First-principles data

## Pb3Si5 in Pmm2
DFT-HSE06 results
DOS within ~0.4 eV of E$_F$: 0.176 states/eV per atom

## Pt$_3$S$_2$Se$_4$ in Cm, #8
DFT (LDA) results
DOS within ~0.4 eV of E$_F$: 0.204 states/eV per atom

## TaMoS$_4$ in P1, #1
HSE06+D3(BJ) results
DOS within ~0.4 eV of E$_F$: 0.312 states/eV per atom

## ZrScSb in P4/nmm, #129
HSEsol results
DOS within ~0.4 eV of E$_F$: 0.652 states/eV per atom
ΔH$_{mix}$ relative to Sc$_2$Sb (P4/nmm) and Zr$_2$Sb (P4/nmm): 63.96 meV/atom

## Y$_2$MnRe$_3$Al$_4$C$_2$ in Fmmm, #69, using the Y$_2$MnFe$_3$Al$_4$C$_2$ cell parameters
r2SCAN+rVV10 results
DOS within ~0.4 eV of E$_F$: 0.414 states/eV per atom
spin polarization ratio near the Fermi energy: -0.48 %
largest local spin magnetic moment μ$_{spin}$: 1.569 Bohr magnetons

## Sn$_5$GeC$_4$ in Imm2, #44
DFT-PBEsol results
DOS within ~0.4 eV of E$_F$: 0.138 states/eV per atom
highest zone-center phonon frequency of the computed cell: 590.6 cm-1

## Hf$_3$ZrTi$_2$Au$_3$Cu$_3$ in Cmm2, #35
DFT-r2SCAN results
DOS within ~0.4 eV of E$_F$: 0.518 states/eV per atom

## Lu$_{10}$CuAu in I4/mmm, #139
DFT-r2SCAN results
DOS within ~0.4 eV of E$_F$: 1.203 states/eV per atom

## cubic NiAs$_2$
DFT-r2SCAN results
DOS within ~0.4 eV of E$_F$: 0.236 states/eV per atom

## Cs$_2$ZnCl$_4$F in P4/mmm, #123
DFT-PBEsol results
DOS within ~0.4 eV of E$_F$: 1.453 states/eV per atom
c$_{11}$: 7.87 GPa
c$_{12}$: 15.38 GPa
c$_{13}$: 16.29 GPa
c$_{33}$: 33.98 GPa
c$_{44}$: 15.74 GPa

## Mo$_2$H in I4$_1$/amd, #141
DFT-PBEsol results
DOS within ~0.4 eV of E$_F$: 0.741 states/eV per atom
Voigt–Reuss–Hill shear modulus: 77.01 GPa
E$_{Hill}$: 210.3 GPa
c$_{11}$: 386.1 GPa
c$_{12}$: 219.0 GPa
c$_{13}$: 179.1 GPa

## TaPtSi in Pnma, #62
DFT-PBEsol results
DOS within ~0.4 eV of E$_F$: 0.521 states/eV per atom
Voigt–Reuss–Hill shear modulus: 83.30 GPa
E$_{Hill}$: 224.3 GPa
ν$_H$: 0.347
longitudinal wave speed c$_L$ in a polycrystal: 4.867 km/s
aggregate shear-wave velocity V$_S$: 2.357 km/s

## Pd$_4$Ge in P2/m, #10
DFT (LDA) results
DOS within ~0.4 eV of E$_F$: 0.532 states/eV per atom

## Nb in Pm-3n
DFT-HSE06 results
DOS within ~0.4 eV of E$_F$: 1.022 states/eV per atom
highest zone-center phonon frequency of the computed cell: 232.4 cm-1

## WMo2 in Fmmm
HSEsol+SOC results
DOS within ~0.4 eV of E$_F$: 0.408 states/eV per atom

## Cd$_2$C in Fm$\bar{3}$m, #225
DFT (LDA) results
DOS within ~0.4 eV of E$_F$: 0.129 states/eV per atom
highest zone-center phonon frequency of the computed cell: 388.3 cm-1

## L12 HfIr$_3$
AM05 results
DOS within ~0.4 eV of E$_F$: 0.747 states/eV per atom

## WSi$_2$C$_3$ in P6$_3$mc, #186
DFT-PBEsol results
DOS within ~0.4 eV of E$_F$: 0.287 states/eV per atom

## WTiC$_2$ in P31m, #157
rev-vdW-DF2 results
DOS within ~0.4 eV of E$_F$: 0.471 states/eV per atom

## Ta7NbPt4 in I4mm
DFT-r2SCAN results
DOS within ~0.4 eV of E$_F$: 0.745 states/eV per atom
highest zone-center phonon frequency of the computed cell: 220.0 cm-1
ΔH$_{mix}$ relative to Nb$_2$Pt (P4/nmm) and Ta$_2$Pt (P4/nmm): -4.675 meV/atom

## NbVB4 in Pmmm, 1 + 1 superlattice
DFT-PBEsol results
DOS within ~0.4 eV of E$_F$: 0.402 states/eV per atom
Voigt–Reuss–Hill shear modulus: 231.5 GPa
E$_{Hill}$: 551.7 GPa
ħω_p (directional average): 6.399 eV
orientation-averaged ρλ product: 7.086 10⁻¹⁶ Ω m²
ν$_H$: 0.192

## TiCrSe$_2$ in P$\bar{3}$1m, #162
DFT-PBEsol results
remark: doubtful
DOS within ~0.4 eV of E$_F$: 0.725 states/eV per atom
spin polarization ratio near the Fermi energy: -2.78 %
Voigt–Reuss–Hill shear modulus: 49.07 GPa
E$_{Hill}$: 120.5 GPa
highest zone-center phonon frequency of the computed cell: 264.8 cm-1
largest local spin magnetic moment μ$_{spin}$: 3.054 Bohr magnetons

## RuZr in R$\bar{3}$m, #166
DFT-PBEsol results
DOS within ~0.4 eV of E$_F$: 0.371 states/eV per atom
Voigt–Reuss–Hill shear modulus: 85.99 GPa
E$_{Hill}$: 225.6 GPa
highest zone-center phonon frequency of the computed cell: 213.8 cm-1
ν$_H$: 0.312
longitudinal wave speed c$_L$ in a polycrystal: 5.765 km/s

## Pr2Zr2O5S2 in I4/mmm
DFT-PBEsol results
DOS within ~0.4 eV of E$_F$: 1.032 states/eV per atom
spin polarization ratio near the Fermi energy: 99.85 %
largest local spin magnetic moment μ$_{spin}$: 1.921 Bohr magnetons

## Ta$_3$NbPt in Cm, #8
DFT-PBEsol results
DOS within ~0.4 eV of E$_F$: 0.777 states/eV per atom
Voigt–Reuss–Hill shear modulus: 81.03 GPa
E$_{Hill}$: 217.0 GPa
highest zone-center phonon frequency of the computed cell: 225.6 cm-1
ΔH$_{mix}$ relative to Ta$_4$Pt (I4/m) and Nb$_4$Pt (I4/m): -1.360 meV/atom
ν$_H$: 0.339

## Ga4AlN4Sb in Imm2
DFT (LDA) results
DOS within ~0.4 eV of E$_F$: 0.132 states/eV per atom

## TaNb3Mn2 in Fmm2
DFT-HSE06 results
DOS within ~0.4 eV of E$_F$: 0.734 states/eV per atom
spin polarization ratio near the Fermi energy: -3.58 %
Voigt–Reuss–Hill shear modulus: 50.65 GPa
E$_{Hill}$: 135.2 GPa
highest zone-center phonon frequency of the computed cell: 321.6 cm-1
largest local spin magnetic moment μ$_{spin}$: 3.273 Bohr magnetons

## Mo$_8$CuAg in P$\bar{1}$, #2
vdW-DF2 results
DOS within ~0.4 eV of E$_F$: 0.917 states/eV per atom

## V$_2$Ni$_2$PtPd in Pmm2, #25
DFT-HSE06 results
DOS within ~0.4 eV of E$_F$: 0.583 states/eV per atom
highest zone-center phonon frequency of the computed cell: 273.8 cm-1
ΔH$_{mix}$ relative to V$_2$Pt$_3$Pd (Pmm2) and V$_2$Ni$_3$Pd (Pmm2): -13.54 meV/atom

## TaTi$_2$Si$_3$C$_6$ in P3m1, #156
DFT-r2SCAN results
remark: doubtful: the average over energy may be far from the value at the Fermi level itself, and can even change the other way
DOS within ~0.4 eV of E$_F$: 0.251 states/eV per atom

## YTi$_2$Ir$_2$ in Fmmm, #69
DFT-HSE06 results
DOS within ~0.4 eV of E$_F$: 0.714 states/eV per atom

## Re$_2$NiSn$_3$ in Cmmm, #65
DFT-HSE06 results
DOS within ~0.4 eV of E$_F$: 0.348 states/eV per atom